Compound; Symmetry; Functional; VBM offset between the two spin channels [eV]; Conduction band edge splitting ΔEc between spin channels [eV]
Br8KPb2U; P2/m; r²SCAN+U; 1.77; 0.03
AgF4Fr2; Cmce; DFT (r2SCAN); 0.53; 2.99
Li2AgNpCl8; P-1; r²SCAN+U; 0.38; 2.01
Ca2MoO6Y; P21/c; r²SCAN+U; 1.85; 0.55
C24H24FeN6O2Se2; P-1; r²SCAN+rVV10; 1.56; 0.07
Li2Mn3F8; P-1; r²SCAN+U; 0.24; 0.37
Br6Cs2RbTi; Pmmn; r²SCAN+U+rVV10; 1.10; 0.66
MnO3Sc; P21/c; r²SCAN+U; 1.60; 1.66
CeK2LaS4; P2/m; r²SCAN+rVV10; 2.05; 0.09
Br3GdI3Na3; R3; r²SCAN+rVV10; 0.04; 1.03
F6MnW; R-3; r²SCAN+U; 0.77; 1.04
Cs3La3Te8U; R-3m; r²SCAN+rVV10; 0.46; 0.81
Br6RbTlW; P-31c; r²SCAN+U+rVV10; 0.74; 1.15
C8H24N6NiO4; P-1; r²SCAN+rVV10; 1.26; 0.08
K2UPu2S6; C2/m; r²SCAN+rVV10; 1.95; 1.06
Fe3CrSn2(PO4)6; R3; r²SCAN+U; 0.06; 0.46
BrNbS; F-43m; DFT (r2SCAN); 0.36; 0.22
SrCrF4; I4/mcm; r²SCAN+U; 3.94; 0.05
Nb3NiO24P6; P1; r²SCAN+U; 0.29; 2.34
Al2Ba2CoF14Mn; C2/c; r²SCAN+U; 0.94; 1.62
O5SiVZn; P-1; r²SCAN+U; 1.28; 0.81
Np3Rb3S8U; R-3m; r²SCAN+rVV10; 2.25; 0.99
BeCsF6Gd; P21/m; DFT (r2SCAN); 0.20; 1.55
Fr8CmO6; P-1; r²SCAN+rVV10; 0.70; 0.03
C18H20CuN2O10S2; P-1; r²SCAN+rVV10; 0.70; 0.15
CoMn2O6; Cmce; r²SCAN+U+rVV10; 0.11; 0.19
Br6Cs2U; Fm-3m; r²SCAN+U; 0.90; 1.00
BaPu2Se4; Cmcm; r²SCAN+rVV10; 0.04; 0.20
C26H24Cl2CoN8O10S2; P-1; r²SCAN+rVV10; 0.16; 0.09
CsRb2GdF6; C2/m; DFT (r2SCAN); 0.76; 0.05
F6NpSr; Fm-3m; r²SCAN+U; 2.80; 0.24
CaO4V2; P1; r²SCAN+U; 0.20; 0.40